Bi2PTe3I3 (P31m), (2-1-12) surface by r2SCAN+rVV10 → specific surface energy 0.34 J/m^2